formula	space group	system	method	remark	formation energy [eV]
tetragonal cuprous aluminum tetrachloride	#112	neutral point defect Cu(i), 24-atom cell, from the pure elements	LDA	doubtful: it includes the strain energy of another functional's geometry	2.56
triclinic Ge2BiSb3Te8	#1	neutral point defect Va(Te) (site 1 of 8), 28-atom cell, from the pure elements	SevenNet-l3i5 (machine-learned potential)	-	0.59
Sn2SeTe	R-3m	neutral Se interstitial, 28-atom cell, from the pure elements	PET-OMat-S (machine-learned potential)	-	1.33
trigonal Li3Cl2Br	#156	neutral point defect F(i), 36-atom cell, from the pure elements	PBE	-	-1.50
Pt3NiGeSi3	Pm	neutral Si-on-Ge antisite, 32-atom cell, from the pure elements	PET-OMAD-S (machine-learned potential)	-	-0.49
rhombohedral Ti4CN3	#166	neutral point defect Va(N) (site 1 of 2), 32-atom cell, from the pure elements	PBEsol	-	2.87
hexagonal tungsten mononitride	#194	neutral point defect N(i), 32-atom cell, N-rich	PET-OMAD-S (machine-learned potential)	-	4.64
monoclinic intermetallic MgLa6In	#8	neutral point defect Va(La) (site 5 of 6), 24-atom cell, from the pure elements	PET-OMAD-S (machine-learned potential)	-	0.85
monoclinic Y2Sc3InN6 (yttrium scandium indium nitride)	#6	neutral point defect Va(Y) (site 1 of 2), 36-atom cell, from the pure elements	MACE-MPA-0 (machine-learned potential)	-	7.17
zincblende zinc sulfide	-	neutral point defect O(i), 32-atom cell, S-rich	PBEsol+D3(BJ)	doubtful: it includes the strain energy of another functional's geometry	0.33
Cu3In2AlO6	C2/m	neutral O vacancy (next to 2 Al, 1 Cu and 1 In), 36-atom cell, from the pure elements	r2SCAN+D3(BJ)	-	4.50
rhombohedral CdZnTe2 (cadmium zinc telluride)	#160	neutral point defect Va(Te) (next to 3 Cd and 1 Zn), 28-atom cell, from the pure elements	LDA	doubtful: it includes the strain energy of another functional's geometry	2.74
rhombohedral zinc silicon nitride	#160	neutral point defect N(i), 28-atom cell, from the pure elements	SevenNet-l3i5 (machine-learned potential)	-	2.28
monoclinic ScGaAl2N4 (scandium gallium aluminum nitride)	#6	neutral point defect Va(N) (next to 1 Al, 1 Ga and 2 Sc), under +3% of biaxial strain in the (010) plane ({11-20} on the underlying hexagonal axes), 32-atom cell, from the pure elements	PBEsol	-	3.74
tetragonal LaPt2Si2 (lanthanum platinum silicide)	#139	neutral point defect C(i), 25-atom cell, from the pure elements	SevenNet-0 (machine-learned potential)	doubtful	0.75
trigonal calcium zirconate	#156	neutral point defect Va(Zr), under +2% of biaxial strain in the (0001) plane (on the ordered crystal's own axes), 30-atom cell, from the pure elements	vdW-DF	doubtful: it includes the strain energy of another functional's geometry	12.46
monoclinic intermetallic TiW	#11	neutral point defect Va(Ti), 32-atom cell, Ti-rich	PBEsol	-	3.04
hexagonal InGaSSe	#187	neutral point defect Va(Se), 32-atom cell, from the pure elements	PBE+D3(BJ)	-	1.74
hexagonal NbMoSe4 (niobium molybdenum selenide)	#187	neutral point defect Va(Mo), 24-atom cell, from the pure elements	rev-vdW-DF2	-	5.00
ZrTi3Si8	Amm2	neutral Si vacancy (next to 6 Si, 4 Ti and 2 Zr), 36-atom cell, from the pure elements	r²SCAN	-	0.89
rhombohedral BiSb7 (bismuth antimonide)	#160	neutral point defect Va(Sb) (site 2 of 3), 32-atom cell, Sb-rich	LAK	doubtful: it includes the strain energy of another functional's geometry	1.35
rhombohedral Al4P3As	#160	neutral point defect Va(As), 32-atom cell, from the pure elements	MACE-MPA-0 (machine-learned potential)	-	3.22
Ta6CN2	P312	neutral O interstitial, 27-atom cell, from the pure elements	SevenNet-l3i5 (machine-learned potential)	-	-2.41
monoclinic Ga2AlSb3 (gallium aluminum antimonide)	#8	neutral point defect Ga(Al), 30-atom cell, from the pure elements	PET-MAD-S 1.6 (machine-learned potential)	-	0.03